Calculations on TiAu<sub>4</sub> (space group Pnma) with PET-MAD-S 1.6 (machine-learned potential) yield a cell volume per atom of 17.1 Å³/atom.
With vdW-DF2, we obtain for Mg<sub>3</sub>BN<sub>3</sub> (magnesium boron nitride) (space group P4/mmm) (+1.5% strain along [001], no Poisson relaxation) a strain energy of 1.944 meV/atom and a uniaxial stress σ (positive in tension) of 3.617 GPa.
With vdW-DF3-opt2, we obtain for Sc<sub>2</sub>Mn<sub>2</sub>Ga<sub>2</sub>C (space group C2/m) (pressurized to 20 GPa) an electronic density of states near the Fermi level (within about 0.2 eV) of 0.499 states/eV per atom.
Calculations on MnCu<sub>2</sub>Ga (space group F-43m) with MACE-MPA-0 (machine-learned potential) yield a lowest zone-centre optic mode frequency (negative when imaginary) of 139.7 1/cm.